First-principles data

## gaseous Al(CF3)2, name: bis(trifluoromethyl)aluminium
G0W0@ωB97X-D3(BJ)//ωB97X-D3(BJ) results
remark: not checked against measurements
BE of occupied level 7 (levels counted from the highest, degeneracies grouped): 15.7 eV
BE of occupied level 8 (levels counted from the highest, degeneracies grouped): 16.8 eV
BE of occupied level 9 (levels counted from the highest, degeneracies grouped): 19.1 eV
BE of occupied level 10 (levels counted from the highest, degeneracies grouped): 19.8 eV
BE of occupied level 11 (levels counted from the highest, degeneracies grouped): 19.9 eV
BE of occupied level 12 (levels counted from the highest, degeneracies grouped): 23.3 eV

## OH-terminated m-HfO₂(-111) (terminal OH: 2.3 nm⁻², bridging OH: 2.3 nm⁻²), O atom (in C8H10O2Ru; bonded to C, and to Hf of the surface) of the adsorbed product of the step Ru(dmbd)(CO)3 → Ru(dmbd)(CO)2* + CO (dmbd = 2,3-dimethylbutadiene), adsorbed at an areal density of 0.76/nm²
HSE06 ΔSCF on r2SCAN+rVV10 geometries results
remark: not checked against measurements; the product may have lower forms
core-level O 1s binding-energy shift (relative to O bonded to C in gaseous Ru(dmbd)(CO)3): -1.22 eV

## SiO₂ on the polar planes of Al₀.₂₅Ga₀.₇₅N, N atom (bonded to 1 H at 1.02 Å and 3 Ga at 1.92 to 1.93 Å; 0.5 Å from the defect's centre; 0.9 Å into the Al0.25Ga0.75N from the interface at the N face (000-1) of Al0.25Ga0.75N) at an N dangling bond (backed by three Ga) with added H (charge +1; spin moment 1 μB; 0.4 Å into the Al0.25Ga0.75N from the interface at the N face (000-1) of Al0.25Ga0.75N) in a stack
HSE06 ΔSCF results
remark: atoms' shifts narrowly missed their lab check; one small model of the interface; the mean of any spin-split line; its carriers may lie in a trap of the stack's own
ΔBE(N 1s) vs. the interior average of defect-free Al₀.₂₅Ga₀.₇₅N: 1.31 eV

## m-phase Hf₀.₅Zr₀.₅O₂ (P21/c) containing lanthanum at 9.38% and vanadium at 9.38% of all cations, σ = 0, single SQS configuration, Hf₁₃Zr₁₃La₃V₃O₆₄
HSE06 results
remark: not checked against measurements
mean optical dielectric constant: 4.53